Simulation summary

compound & case & method & remark & result \\
\hline
SiO2(101)-supported Mn_2 (α-cristobalite phase, 2.4 –OSiMe3 and 2.4 –OH per nm² of surface) & most stable structure located, not reacted with the substrate & PBEsol & the same calculation in r2SCAN+rVV10 missed its lab check; an atom lies within the surface; may include a change of the surface itself; rests on an intact structure that is metastable against reacting with the surface & binding energy per atom relative to isolated adatoms (positive = bound) 0.42 eV; energy cost of splitting off one atom as an isolated adatom 0.84 eV \\
a 4-atom Re cluster on Si(111), with one CH3 on each top Si atom & lowest form found, unreacted with the surface & PBEsol & the same calculation in r2SCAN+rVV10 missed its lab check; may include a change of the surface itself; rests on an intact structure that is metastable against reacting with the surface & binding energy per atom relative to isolated adatoms (positive = bound) 3.99 eV; energy cost of splitting off one atom as an isolated adatom 6.05 eV; E_2 + E_2 − E_N (adsorbed clusters, N the total number of atoms) 6.31 eV \\
cluster of 6 In atoms on the clean β-Si3N4(0001) surface & most stable structure located, not reacted with the substrate & HSE06+D3(BJ)//r²SCAN+rVV10 & the same calculation in r2SCAN+rVV10 missed its lab check; the surface is metastable, as it has a lower form & binding energy per atom relative to isolated adatoms (positive = bound) 0.46 eV; average binding energy per atom of the supported cluster, free-atom reference (positive = bound) 3.53 eV; E_4 + E_2 − E_N (adsorbed clusters, N the total number of atoms) 0.98 eV \\